DFT results

lithium thioindate (P-4m2, #115); r²SCAN+SOC; enthalpy of formation -1.15 eV per atom
Ru4CuAl5 (P4/mmm, #123); AM05 (remark: doubtful: it includes the strain energy of another functional's geometry); enthalpy of formation -0.57 eV per atom
Cd2Zn2SSe3 (P3m1); r²SCAN+D3(BJ); enthalpy of formation -0.80 eV per atom
Ca5Mg (P-62m, #189); LDA (remark: doubtful: it includes the strain energy of another functional's geometry); enthalpy of formation 0.01 eV per atom
Ba4CdTe5 (I4/mmm, #139); rSCAN (remark: doubtful: it includes the strain energy of another functional's geometry); enthalpy of formation -1.66 eV per atom
AgMg2GaO4 (I-42m, #121); rSCAN (remark: doubtful: it includes the strain energy of another functional's geometry); enthalpy of formation -2.14 eV per atom
PdZnF4 (I-4, #82); HSE06 (remark: doubtful: it includes the strain energy of another functional's geometry); enthalpy of formation -1.87 eV per atom
MgCdZnSe3 (P3m1, #156); PBEsol; enthalpy of formation -0.80 eV per atom
Cs2Ge2O3 (R-3m, #166); PBEsol; enthalpy of formation -1.47 eV per atom
YCo2B2 (Fddd, #70); HSE06 (remark: doubtful: it includes the strain energy of another functional's geometry); enthalpy of formation -0.31 eV per atom
Nb6Mo (C2/m, #12); HSE06; enthalpy of formation -0.04 eV per atom
BaSb2O6 (P-31m); r2SCAN; enthalpy of formation -2.15 eV per atom